Calculated properties

With RPBE, we obtain for Si₄O₅N₂/Si(001) interface with a nearby oxygen vacancy (1.9 Å into the amorphous Si4O5N2 from interface 1, total charge 0, reaction: Si-Si + HF → Si-F + H-Si) (remark: one path at one site in one model; not checked against measurements) an energy of the initial state with respect to the neutral site plus free HF of 0.94 eV, a transition-state energy relative to the isolated neutral site and gas-phase HF of 1.50 eV and an E_FS relative to neutral site + HF(g) of -0.55 eV.